Calculations on an O atom (bonded to 2 In, 1 Ga and 1 Zn; 3.62 Å from the defect) at interstitial H (charge +1; as a hydroxyl; nearest metals In at 2.6 Å, In at 2.7 Å, Zn at 3.0 Å, Zn at 3.6 Å and Zn at 3.8 Å) in a-InGaZnO4 (low density, 4.75 g/cc) with LAK on r²SCAN geometries (remark: such values missed their lab check; a learned potential made the glass) yield a ¹⁷O QCC (C_Q) of -4.01 MHz.